First-principles data

Si-site P (PSi) in Na2Ca3Si6O16 (#2) (2i site at (0.29, 0.92, 0.65), under the growth conditions most favorable for the defect) was studied in r²SCAN with HSE06 band edges, where its E_form at the VBM (q = +1) equals -2.48 eV and its E_form at the VBM (q = -1) equals 7.48 eV.
An interstitial H atom (H_{i}) in BaCa5Te6 (#12) (growth conditions giving the lowest defect formation energy) was studied in r²SCAN+rVV10 with HSE06 band edges, where its E_form at the VBM (q = +1) equals 1.00 eV and its E_form at the VBM (q = -1) equals 3.12 eV.
Within r²SCAN+rVV10 with HSE06 band edges, Zn-site Al (AlZn) in Cd2ZnSe3 (#44) (growth conditions giving the lowest defect formation energy) is found to have an E_form at the VBM (q = +1) of -1.39 eV and an E_form at the VBM (q = 0) of 0.31 eV.
Within r²SCAN with HSE06 band edges, Ga on the Cu site (GaCu) in delafossite copper gallium oxide (#166) (growth conditions giving the lowest defect formation energy) (remark: further charges may be stable) is found to have an E_form at the VBM (q = +2) of 1.21 eV, an E_form at the VBM (q = +1) of 1.83 eV and an E_form at the VBM (q = 0) of 3.13 eV.